Computed values

We ran HSE06 hybrid DFT on trimagnesium dinitride (Mg3N2) in C2/m and found that its calculated direct band gap is 1.91 eV. Experimentally, Mg3N2 (anti-bixbyite, Ia-3) has a band gap of 2.8 eV.

When Ti2Cu3O6 in C2/m is calculated with r2SCAN+U, the calculated direct band gap is 1.31 eV.